When RbBrCl [I4/mmm] is calculated with r²SCAN+rVV10, the Br NQCC (absolute value) is 658 MHz, the highest zero-field quadrupole resonance frequency of the Br nuclei is 329 MHz, the Cl-site Vzz is 8.37 ×10²¹ V/m², the EFG asymmetry parameter η at the Cl site is 0.00, the Cl NQCC (absolute value) is 16.5 MHz and the highest zero-field quadrupole resonance frequency of the Cl nuclei is 8.27 MHz.